Computed values

amorphous phase of In-Ga-Zn-O with 1:2:1 cation stoichiometry, O atom (neighbours Ga at 1.85 Å (which has 4 O), Ga at 2.08 Å (5 O), In at 2.12 Å (5 O); 2.16 Å from the defect) at an O vacancy (charge +2; the missing O was bonded to 1 In and 3 Ga; nearest metals In at 2.0 Å, Ga at 2.3 Å, Ga at 2.3 Å, Ga at 2.6 Å and Ga at 3.4 Å) by r²SCAN with a full core hole (remark: such values missed their lab check; a learned potential made the glass; includes a lasting rearrangement of the glass) → change in oxygen K-edge X-ray absorption onset energy from that of the same atom without the defect -0.78 eV, shift of the intensity-weighted mean energy of the O K-edge absorption vs. the same atom with the defect absent -0.37 eV
amorphous ZnSnO3, reaction Zn-O + H2O → Zn-OH + H-O of one molecule with one Zn-O bond, at one 2.06 Å bond picked as typical, with the attacked Zn bonded to 4 O, and the leaving O to 3 Zn and 1 Sn at angles of 86°, 109° and 118° to the bond by r²SCAN+rVV10 (remark: this method missed its lab check on reaction energies; a learned potential made the glass; other bonds change too; the search is unsure in glasses with a metal) → reaction energy relative to the gas-phase molecule and the pristine glass (negative = exothermic) 0.58 eV
4H-SiC in P63mc, Cl on C's site next to Ti on Si's site, 4H polytype, charge +1, spin 1, on the quasi-cubic site of C and the quasi-cubic site of Si, about Cs symmetry by HSE06 (remark: the ground state is unsure) → integrated spin density summed over all C sites 0.35 electrons, integrated spin density summed over all Cl sites 0.05 electrons, integrated spin density summed over all Si sites 0.83 electrons, integrated spin density summed over all Ti sites 0.77 electrons
As vacancy near the heterointerface of In₀.₅Al₀.₅As grown pseudomorphically on In₀.₅Ga₀.₅As(001), 2.2 Å into the In0.5Al0.5As from interface 1, at a site bonded to 2 Al + 2 In by HSE06 (remark: one site in one model) → M_tot (spin) for charge state -1 0.00 μ_B, shortest Al-In distance across the vacancy in charge state -1 2.94 angstrom
amorphous phase of In-Ga-Zn-O with 1:3:6 cation stoichiometry, Ga atom (with a share of the trapped electrons; neighbours O at 1.85, 1.88 and 1.90 Å; nearest metal Zn at 2.38 Å; 2.46 Å from the defect) at an O vacancy holding one H (charge -1; as H on metal; the missing O was bonded to 2 Ga and 1 Zn; nearest metals Ga at 1.7 Å, Zn at 1.9 Å, Ga at 2.5 Å, Zn at 3.2 Å and Ga at 3.3 Å) by r²SCAN (remark: not checked against measurements; a learned potential made the glass; it may ionize in a larger cell; metals trap two of the electrons, and in HSE06 such forms are almost never as stable as charge +1; without the cell's charged background, about 0.2 eV higher per unit of positive charge; with the core hole its sign may differ) → initial-state gallium 1s core-electron binding energy minus its mean value in the film without defects -0.53 eV, initial-state chemical shift of the Ga 1s XPS binding energy from the same atom's defect-free value -0.06 eV
monoclinic zirconium oxide in P2₁/c, Ta-Si pair (Ta_Zr–Si_Zr), charge +1, C1 symmetry, local vibrational mode: the 2nd highest of 2, mainly a stretch of O-Si by PBEsol at r²SCAN's lattice (remark: its lab check passed, but had no case like this) → harm. freq. 837 cm⁻¹
bimolecular gas-phase exchange InH₂Cl + AlH₃ → InH₃ + AlH₂Cl by ωB97X-D3(BJ) → ΔS of reaction at 1 bar and 298 K -1.1 J/(mol K), ΔZPE of reaction -0.3 kJ mol⁻¹
amorphous phase of In-Ga-Zn-O with 2:1:3 cation stoichiometry, Ga atom (bonded to 4 O; 2.68 Å from the defect) at an O vacancy holding two H (charge +2; as one H on metal and a hydroxyl; the missing O was bonded to 1 Ga and 3 Zn; nearest metals Zn at 1.9 Å, Zn at 2.0 Å, Zn at 2.3 Å, Ga at 3.1 Å and Zn at 3.4 Å) by r²SCAN (remark: such values missed their lab check; a learned potential made the glass) → ⁷¹Ga NMR quadrupolar coupling parameter C_Q 11.6 MHz, electric field gradient asymmetry parameter 0.27